- (100)-oriented MgO with a clean surface, ligand transfer O* + BF3 → O-BF2* + F*, which hands F to a top Mg atom (originally bonded to 5 O), 1.41 nm² supercell: r2SCAN+rVV10 (remark: not checked against measurements) reactant adsorption energy before reaction (negative means binding) -2.31 eV, reaction energy ΔE$_r$ from the isolated reactants to the product -0.04 eV
- alpha-cristobalite SiO$_2$ (101) surface carrying 4.9 × 10¹⁴ single silanols/cm², band of the O-H stretch of weakly hydrogen-bonded OH bonded to Si (the lower in wavenumber of 2 such; one mode per cell) at the reacting site before the step O-H* + InMe3 → O-InMe2* + CH4, 1.6 nm² surface cell: r2SCAN+rVV10 (remark: such values missed their lab check in r2SCAN+rVV10; rough for a hydrogen-bonded group) Morse-corrected vibrational frequency 3500 cm-1
- reaction Co(tmeda)(C2H4)* → Co(tmeda)* + C2H4* on Co(0001), tmeda: tetramethylethylenediamine: harmonic transition-state theory on optB88-vdW//rev-vdW-DF2 (remark: the same calculation in rev-vdW-DF2 missed its lab check on barriers) decadic logarithm of the forward rate coefficient in s⁻¹ at 200 °C 12.2, decadic logarithm of the forward rate coefficient in s⁻¹ at 300 °C 12.3, decadic logarithm of the forward rate coefficient in s⁻¹ at 400 °C 12.3, log₁₀(k_−1/s⁻¹), reverse step, per site with θ = 1 for each reacting adsorbate, T = 300 °C 6.9
- 3C-SiC (F-43m), C on Si's site next to interstitial H, 3C polytype, charge +1, C3v symmetry, local vibrational mode: the highest of 4, mainly a stretch of C-H: DFT-r2SCAN (remark: the neighbours' giving way would lower it by roughly 2%) anharmonic fundamental wavenumber without mode coupling 2803 cm-1, anharmonic first-overtone frequency 5453 cm-1, anharmonic v = 0 → 1 transition wavenumber on deuteration (H → D) 2083 cm-1, anharmonicity-corrected H/D isotopic wavenumber ratio 1.346, relative anharmonic shift from the harmonic wavenumber -5.6 %
- ZnInGaO4 (R3m), Se on O's site, ordered model, (1 Ga + 3 Zn)-coordinated O site, neutral: PBEsol (partly with r2SCAN force constants) + T-matrix (remark: not checked against measurements; the real, disordered material conducts heat much less well) lowest phonon resonance frequency (sharp or broad resonance) in the scattering phase shifts 2.1 THz
- diamond cubic Si (Fd-3m), Se on Si's site next to interstitial Ni, charge 0, atom: Ni with 6 Si at 2.26 to 2.43 Å, part of the defect: HSE06 ΔSCF on r2SCAN geometries (remark: such values missed their lab check, which had only other elements; one k-point can split like atoms by about 0.3 eV) Ni 2p core-level shift with respect to the nickel interstitial in the 0 charge state -0.06 eV
- one He guest atom on free-standing monolayer h-BN with a double vacancy (two neighbouring atoms removed), at the transition state for permeation: HSE06-D3(BJ) on r2SCAN+rVV10 geometries size of the largest atomic magnetic moment antiparallel to the main moment, integrated over its PAW sphere 0.66 μ_B, largest site-projected magnetic moment, absolute value within its PAW sphere 0.66 μ_B, calculated band gap at Γ for a periodic sheet of 70 atoms 3.34 eV
- gaseous TaBr4, name: tantalum tetrabromide: binary-encounter-Bethe (BEB) theory on G0W0 levels//ωB97X-D3(BJ) (remark: not checked against measurements) 8 eV total electron ionisation (EI) cross-section 0.102 Å², 10 eV total electron ionisation (EI) cross-section 0.362 Å², 12 eV total electron ionisation (EI) cross-section 1.11 Å², 15 eV total electron ionisation (EI) cross-section 5.02 Å², 20 eV total electron ionisation (EI) cross-section 10.8 Å², 30 eV total electron ionisation (EI) cross-section 17.3 Å²
- θ-CuAl$_2$ (112)[1$\bar{1}$0] symmetric tilt grain boundary with W replacing Cu, areal solute density 1.21 atoms/nm²: DFT-PBEsol (remark: not checked against measurements; may include another fault beside the boundary; a lower structure may exist) energy of segregation from the same kind of site in bulk CuAl$_2$ to the most stable site (negative if bound) -0.85 eV
- a-In-Ga-O (cation ratio In:Ga = 1:1), O atom (neighbours Ga at 1.87 Å (which has 4 O), Ga at 2.00 Å (5 O), In at 2.11 Å (4 O), In at 2.56 Å (5 O)), defect-free quenched configuration #5, spectral broadening 1 eV, measured ZnO peak used as the energy calibration standard: LAK with a full core hole on r2SCAN geometries (remark: such values missed their lab check; a learned potential made the glass) E$_{onset}$ (O K-edge, σ = 0.25 Mb) 531.59 eV, O K-edge XAS centroid (528–548 eV) 538.59 eV, O K-edge XAS peak position (1st of 2 peaks) 534.3 eV, energy of the 2nd of 2 maxima in the oxygen K-edge X-ray absorption spectrum 539.0 eV
- interstitial H near the interface of amorphous Al2O3 on amorphous SiO2, 4.7 Å into the amorphous SiO2 from interface 1, bonded to 1 O at charge +1, bonded to 1 Si at charge -1: DFT-HSE06 (remark: one site in one model; includes a wider rearrangement of the stack; not converged with the cell's size; this method missed its lab check; includes rebonding) ΔQ (+1/-1) 14.8 amu^½ Å
- Sn-doped polar orthorhombic Hf$_{0.5}$Zr$_{0.5}$O$_2$ (Pca2₁) with Sn on 6.25% of cation sites, Hf$_{15}$Zr$_{15}$Sn$_2$O$_{64}$ SQS supercell, one configuration, matched to the polar phase's (111) plane at +2% biaxial strain, own lowest-energy orientation: DFT (LDA) (remark: not checked against measurements) energy referenced to the polar Pca21 film 0.0 meV per formula unit
- thermal ALD of RuAl on Al/Ru-terminated RuAl(110) from Ru(dmbd)(CO)3, then AlH(CH3)2, doses: 10 Pa for 2 s then 100 Pa for 10 s, with 5 s purges, dmbd: 2,3-dimethylbutadiene: a mean-field microkinetic model on RPBE//rev-vdW-DF2 (worse than guessing on published processes) (remark: this model missed its lab check; the model has no sink for the precursor's carbon, so any that stays limits growth; the cycles deposit an excess of the co-reactant's metal, with solid C favoured; the co-reactant alone keeps depositing its own metal) net Al GPC at 200 °C 3.0 atoms/nm², net Ru GPC at 200 °C 0.00 atoms/nm², net Al GPC at 300 °C 150 atoms/nm², net Ru GPC at 300 °C 0.00 atoms/nm², net Al GPC at 400 °C 700 atoms/nm², net Ru GPC at 400 °C 0.00 atoms/nm²
- sapphire (alumina), indium substituting for aluminum (In$_\text{Al}$), most favourable atomic arrangement for each defect charge: DD-r2SCAN (remark: not checked against measurements) P$_{min}$ (q = 0), lowest principal value of the elastic dipole tensor P$_{ij}$ (P > 0 for expansion) 14.4 eV, intermediate eigenvalue of the elastic dipole tensor in charge state 0 (positive for lattice expansion) 18.7 eV, largest principal value of the elastic dipole tensor in charge state 0 (positive for lattice expansion) 18.7 eV
- m-hafnium oxide, complex formed by tin substituting for hafnium and carbon substituting for oxygen (Sn$_\text{Hf}$–C$_\text{O}$), 4-fold Hf-coordinated O site, mean distance 2.20 Å, total magnetic moment 1 μB for q = -1 and 0 μB for q = -2: DD-r2SCAN (remark: one charge is never the lowest (negative U)) trap level E$_t$ − E$_v$ (−1/−2) 3.56 eV, trap depth E$_c$ − E$_t$ (−1/−2) 3.02 eV
- amorphous indium gallium zinc oxide with an atomic ratio of In:Ga:Zn = 4:1:1, In atom (bonded to 5 O at 2.04 to 2.22 Å), defect-free, melt-quenched sample 5: LAK on r2SCAN geometries (remark: such values missed their lab check, which had only other elements; a learned potential made the glass) nuclear quadrupole interaction constant C_Q(¹¹⁵In) 243 MHz